First-principles data

HSE03 predicts that Mo (space group P6_3/mmc) (remark: doubtful: it includes the strain energy of another functional's geometry) has a structural energy difference ΔE relative to the bcc phase of 542.4 meV atom⁻¹.

vdW-DF3-opt2 predicts that Xe (space group Fm-3m) has a structural energy difference ΔE relative to the bcc phase of -9.27 meV atom⁻¹.